Simulation summary

gas-phase dissociative electron attachment e⁻ + n-C4H10 → C2H5⁻ + C2H5, parent molecule: butane / PBE0-D3(BJ)//ωB97X-D3(BJ) (remark: not checked against measurements) / thermodynamic threshold (T = 0 K): 3.94 eV
gas-phase dissociative electron attachment e⁻ + AsH(iPr) → As(iPr) + H⁻ / B2GP-PLYP-D3(BJ)//ωB97X-D3(BJ) (remark: not checked against measurements) / thermodynamic threshold (T = 0 K): 2.33 eV
gas-phase dissociative ionization e⁻ + Cr(acac)3 → Cr(acac)2 + acac⁺ (rearranged) + 2 e⁻, acac: acetylacetonato / PBE0-D3(BJ)//ωB97X-D3(BJ) (remark: not checked against measurements) / thermodynamic threshold (T = 0 K): 11.56 eV
reaction C$_2$F$_5$(g) + e⁻ → C$_2$F$_4$⁺(g) + F⁻(g) + e⁻, parent molecule: pentafluoroethyl radical / r2SCAN-D4//ωB97X-D3(BJ) (remark: not checked against measurements) / thermodynamic threshold (T = 0 K): 9.60 eV
gas-phase dissociative ionization e⁻ + PH2(SMe) → PH(SMe) + H⁺ + 2 e⁻ / r2SCAN-D4//ωB97X-D3(BJ) (remark: not checked against measurements) / thermodynamic threshold (T = 0 K): 16.58 eV
gas-phase reaction e + Si$_2$H$_4$ → Si$_2$H$_3$ + H⁺ + 2e, parent molecule: disilene / B2GP-PLYP-D3(BJ)//ωB97X-D3(BJ) (remark: not checked against measurements) / thermodynamic threshold (T = 0 K): 16.89 eV
the gas-phase dissociative electron attachment e⁻ + SnMe2Br → SnMeBr + CH3⁻ / ωB97M-V//ωB97X-D3(BJ) (remark: not checked against measurements) / thermodynamic threshold (T = 0 K): 1.33 eV
gas-phase ion-pair formation e⁻ + n-C6H14 → CH3CHCH2CH2CH2CH3⁺ + H⁻ + e⁻, parent molecule: hexane / r2SCAN-D4//ωB97X-D3(BJ) (remark: not checked against measurements) / thermodynamic threshold (T = 0 K): 10.28 eV
gas-phase dissociative ionization e⁻ + SnCl2(NMe3) → SnCl(NMe3)⁺ + Cl + 2 e⁻ / ωB97M-V//ωB97X-D3(BJ) (remark: not checked against measurements) / thermodynamic threshold (T = 0 K): 10.10 eV
gas-phase dissociative ionization e⁻ + InMe2I → InMe2⁺ + I + 2 e⁻ / r2SCAN-D4//ωB97X-D3(BJ) (remark: not checked against measurements) / thermodynamic threshold (T = 0 K): 9.05 eV
gas-phase ion-pair formation e⁻ + Me2NNH2 → CH3NNH2⁺ + CH3⁻ + e⁻, parent molecule: 1,1-dimethylhydrazine / r2SCAN-D4//ωB97X-D3(BJ) (remark: not checked against measurements) / thermodynamic threshold (T = 0 K): 9.56 eV
formation of a rearranged TiH$_2$⁺ ion via e⁻ + TiH$_2$F → TiH$_2$⁺ + F + 2e⁻ in the gas phase / ωB97M-V//ωB97X-D3(BJ) (remark: not checked against measurements; unsure, as CCSD(T) disagrees; an electronic state is unsure) / thermodynamic threshold (T = 0 K): 13.15 eV
gas-phase ion-pair formation e⁻ + GeCpCl3 → GeCl3⁻ + Cp⁺ + e⁻ / PBE0-D3(BJ)//ωB97X-D3(BJ) (remark: not checked against measurements) / thermodynamic threshold (T = 0 K): 6.98 eV
the gas-phase dissociative electron attachment e⁻ + SnCl3(NiPr2) → SnCl3⁻ + NiPr2 / PBE0-D3(BJ)//ωB97X-D3(BJ) (remark: not checked against measurements) / thermodynamic threshold (T = 0 K): -1.61 eV
gas-phase dissociative ionization e⁻ + Ta(allyl)Cl4 → Ta(allyl)Cl3 + Cl⁺ + 2 e⁻ / PBE0-D3(BJ)//ωB97X-D3(BJ) (remark: not checked against measurements) / thermodynamic threshold (T = 0 K): 16.25 eV
the gas-phase dissociative electron attachment e⁻ + MoF4(NH2) → MoF4⁻ + NH2 / CCSD(T)//ωB97X-D3(BJ) (remark: not checked against measurements; some of this molecule's thresholds have a large triples correction) / thermodynamic threshold (T = 0 K): 0.53 eV
gas-phase dissociative electron attachment e⁻ + Co(iPr-amd) → Co⁻ + iPr-amd, iPr-amd: N,N'-diisopropylacetamidinato / PBE0-D3(BJ)//ωB97X-D3(BJ) (remark: not checked against measurements) / thermodynamic threshold (T = 0 K): 2.12 eV
gas-phase reaction e + RuH(PF$_3$)$_2$ → PF$_3$⁺ + RuH(PF$_3$) + 2e / B2GP-PLYP-D3(BJ)//ωB97X-D3(BJ) (remark: not checked against measurements) / thermodynamic threshold (T = 0 K): 13.05 eV
gas-phase dissociative ionization e⁻ + GeHMe2Cl → GeMe2Cl⁺ + H + 2 e⁻ / r2SCAN-D4//ωB97X-D3(BJ) (remark: not checked against measurements) / thermodynamic threshold (T = 0 K): 10.39 eV
gas-phase reaction e + GeH$_2$(NH$_2$) → GeH(NH$_2$) + H⁺ + 2e / CCSD(T)//ωB97X-D3(BJ) (remark: not checked against measurements) / thermodynamic threshold (T = 0 K): 15.28 eV
gas-phase dissociative ionization e⁻ + SnMe2F2 → SnMe2F⁺ + F + 2 e⁻ / PBE0-D3(BJ)//ωB97X-D3(BJ) (remark: not checked against measurements) / thermodynamic threshold (T = 0 K): 12.10 eV
gas-phase dissociative electron attachment e⁻ + SiMe(CF3) → SiMe⁻ + CF3 / B2GP-PLYP-D3(BJ)//ωB97X-D3(BJ) (remark: not checked against measurements) / thermodynamic threshold (T = 0 K): 2.30 eV
gas-phase ion-pair formation e⁻ + Au(CNMe) → Au⁺ + CNMe⁻ (as loosely held pieces) + e⁻, CNMe: methyl isocyanide / ωB97M-V//ωB97X-D3(BJ) (remark: not checked against measurements) / thermodynamic threshold (T = 0 K): 9.98 eV
the gas-phase dissociative electron attachment e⁻ + AlH(SiH3) → AlH⁻ + SiH3 / PBE0-D3(BJ)//ωB97X-D3(BJ) (remark: not checked against measurements) / thermodynamic threshold (T = 0 K): 1.35 eV
gas-phase dissociative ionization e⁻ + GeH3Et → GeH3⁺ + C2H5 + 2 e⁻ / CCSD(T)//ωB97X-D3(BJ) (remark: not checked against measurements) / thermodynamic threshold (T = 0 K): 11.16 eV
gas-phase dissociative electron attachment e⁻ + MoO2(acac) → MoO2 + acac⁻, acac: acetylacetonato / r2SCAN-D4//ωB97X-D3(BJ) (remark: not checked against measurements) / thermodynamic threshold (T = 0 K): 2.45 eV
gas-phase DEA pathway from CH$_2$SH to the fragment anion SH⁻ and its neutral counterpart CH$_2$, parent molecule: sulfanylmethyl radical / ωB97M-V//ωB97X-D3(BJ) (remark: not checked against measurements) / thermodynamic threshold (T = 0 K): 1.60 eV
gas-phase ion-pair formation e⁻ + AlMe2(PH3) → AlMe(PH3)⁺ + CH3⁻ + e⁻ / r2SCAN-D4//ωB97X-D3(BJ) (remark: not checked against measurements) / thermodynamic threshold (T = 0 K): 8.86 eV
the gas-phase dissociative electron attachment e⁻ + InH(OiPr) → InH + OiPr⁻ / PBE0-D3(BJ)//ωB97X-D3(BJ) (remark: not checked against measurements) / thermodynamic threshold (T = 0 K): 0.22 eV
gas-phase dissociative ionization e⁻ + GeCl4(NMe3) → GeCl4⁺ + NMe3 + 2 e⁻ / B2GP-PLYP-D3(BJ)//ωB97X-D3(BJ) (remark: not checked against measurements) / thermodynamic threshold (T = 0 K): 11.63 eV
gas-phase dissociative ionization e⁻ + ZnMe(NC4H8) → ZnMe + NC4H8⁺ (rearranged) + 2 e⁻, ligand: pyrrolidino / ωB97M-V//ωB97X-D3(BJ) (remark: not checked against measurements) / thermodynamic threshold (T = 0 K): 8.11 eV
F atom elimination from SiHF upon gas-phase electron capture to leave the SiH⁻ anion / PBE0-D3(BJ)//ωB97X-D3(BJ) (remark: not checked against measurements) / thermodynamic threshold (T = 0 K): 4.61 eV